Computed values

1. Hf3NbC4 (Cmmm), neutral C vacancy (next to 5 Hf and 1 Nb), 32-atom cell: hybrid DFT (HSE06) DOS near EF (about ±0.4 eV) 0.178 states/eV per atom
2. orthorhombic HfMoN2 (Pnma, orthorhombic): rev-vdW-DF2 DOS near EF (about ±0.4 eV) 0.273 states/eV per atom
3. Ca3IrIn3Ge2 (P31m), As substituting for Ge, 1 in 6: r²SCAN+rVV10 DOS near EF (about ±0.4 eV) 0.474 states/eV per atom
4. C14 TiCr2, Pt_Cr (6-fold site), 1 out of 24: r²SCAN+rVV10 DOS near EF (about ±0.4 eV) 0.714 states/eV per atom
5. tetragonal Ba2MgAl7 (P-4m2, tetragonal): DFT (r2SCAN) DOS near EF (about ±0.4 eV) 0.268 states/eV per atom
6. monoclinic Hf6Ta2C5N3 (Pm, monoclinic), Va_Hf^0 (site 6 of 6), calculated in a cell of 32 atoms: hybrid DFT (HSE06) DOS near EF (about ±0.4 eV) 0.190 states/eV per atom
7. HfNb3Mo2N6 (P3m1), O substituting for N (site 5 of 6), 16.7% O: r²SCAN-L DOS near EF (about ±0.4 eV) 0.432 states/eV per atom
8. orthorhombic Ca2AgAl7 (C222, orthorhombic), Zn_Al (site 4 of 5), 1 out of 21: hybrid DFT (HSE06) DOS near EF (about ±0.4 eV) 0.227 states/eV per atom
9. orthorhombic titanium monosilicide (Cmmm, orthorhombic): BEEF-vdW DOS near EF (about ±0.4 eV) 0.621 states/eV per atom
10. CaRh2GeP (I4mm): DFT (LDA) DOS near EF (about ±0.4 eV) 0.511 states/eV per atom
11. monoclinic La2Ag3Cu2 (C2/m, monoclinic), N_i^0, calculated in a cell of 28 atoms: DFT (LDA) DOS near EF (about ±0.4 eV) 0.569 states/eV per atom
12. rhombohedral Ti5In2N3 (R-3m, rhombohedral), Zn_In, 1 out of 8: DFT (LDA) DOS near EF (about ±0.4 eV) 0.519 states/eV per atom
13. monoclinic Mo10Si5P (C2, monoclinic), Va_Si^0 (next to 10 Mo), calculated in a cell of 32 atoms: r²SCAN+D3(BJ)-ATM DOS near EF (about ±0.4 eV) 0.615 states/eV per atom
14. orthorhombic Ag3AuCu2Ga4 (Amm2, orthorhombic): DFT-PBEsol (remark: doubtful: it relaxed to a cell whose proportions differ from the given one's by over 8%) DOS near EF (about ±0.4 eV) 0.301 states/eV per atom, max. Γ phonon freq. (computed cell) 210.1 1/cm, E_mix (ref. Ag2CuGa2 and Au2CuGa2, both I4mm) -4.332 meV/atom
15. 4H-NbSe2 (P-6m2), Zn substituting for Nb (site 1 of 3), 25% Zn: HISS DOS near EF (about ±0.4 eV) 0.541 states/eV per atom
16. tetragonal Ti2Ag (I4/mmm, tetragonal): BLYP DOS near EF (about ±0.4 eV) 0.888 states/eV per atom
17. AlB2-type NbB2 (P6/mmm), Cd substituting for Nb, 1 in 8: BLYP DOS near EF (about ±0.4 eV) 0.349 states/eV per atom
18. CsCl-type RhIn, Cr_Rh, 1 out of 16: DFT (r2SCAN) DOS near EF (about ±0.4 eV) 0.449 states/eV per atom, spin polarization near the Fermi level 2.09 %, total magnetic moment per cell 2.057 μ_B, largest single-site spin moment (m_max) 3.711 μ_B
19. trigonal HfZrAsP (P-3m1, trigonal): hybrid DFT (HSE06) DOS near EF (about ±0.4 eV) 0.212 states/eV per atom
20. trigonal Y3ZnGa2 (P-3m1, trigonal): r²SCAN+rVV10 DOS near EF (about ±0.4 eV) 0.507 states/eV per atom
21. orthorhombic La2Pt5Zn5 (Pmmm, orthorhombic), Ag_Pt (next to 6 Zn), 1 out of 10: hybrid DFT (HSE06) DOS near EF (about ±0.4 eV) 0.386 states/eV per atom
22. tetragonal BaMn2As2O (P4/mmm, tetragonal), As_Mn^0, calculated in a cell of 24 atoms: DFT (r2SCAN) DOS near EF (about ±0.4 eV) 0.368 states/eV per atom, spin polarization near the Fermi level 10.14 %, total magnetic moment per cell 5.024 μ_B, largest single-site spin moment (m_max) 3.900 μ_B
23. B2 ZrCo (Pm-3m), neutral Zr-on-Co antisite, 32-atom cell: DFT (r2SCAN) (remark: not the ground state) DOS near EF (about ±0.4 eV) 0.700 states/eV per atom, spin polarization near the Fermi level 39.23 %
24. monoclinic La3NiCu3 (C2/m, monoclinic): vdW-DF DOS near EF (about ±0.4 eV) 0.798 states/eV per atom
25. tetragonal Sr2MgPd4Sb3 (P-4m2, tetragonal), Va_Pd^0 (site 1 of 3), calculated in a cell of 30 atoms: r²SCAN+SOC DOS near EF (about ±0.4 eV) 0.421 states/eV per atom
26. rhombohedral Sn2Te3 (R-3m, rhombohedral): rVV10 DOS near EF (about ±0.4 eV) 0.607 states/eV per atom
27. monoclinic Hf2Co3Si4 (P2_1/c, monoclinic), Va_Co^0 (6-fold site), calculated in a cell of 36 atoms: DFT (r2SCAN) DOS near EF (about ±0.4 eV) 0.448 states/eV per atom
28. monoclinic V4Ga2BC (Pm, monoclinic): DFT (r2SCAN) DOS near EF (about ±0.4 eV) 0.492 states/eV per atom, E_mix (ref. V2GaC and V2GaB, both R3m) -9.869 meV/atom
29. MoP (P3m1), Pb substituting for Mo, 1 in 18: DFT (LDA) DOS near EF (about ±0.4 eV) 0.449 states/eV per atom
30. triclinic ordered PtSe1.4Te0.6 (P1, triclinic): HSE06+D3(BJ) DOS near EF (about ±0.4 eV) 0.211 states/eV per atom
31. trigonal Ti2W3C2N3 (P3m1, trigonal), S_C (next to 6 W), 1 out of 8: r²SCAN+rVV10 DOS near EF (about ±0.4 eV) 0.368 states/eV per atom, spin polarization near the Fermi level -8.56 %, total magnetic moment per cell 4.936 μ_B, largest single-site spin moment (m_max) 0.401 μ_B
32. tetragonal MoNiCuAl (P4mm, tetragonal), Ag_Cu, 12.5% Ag doping: DFT (LDA) DOS near EF (about ±0.4 eV) 0.560 states/eV per atom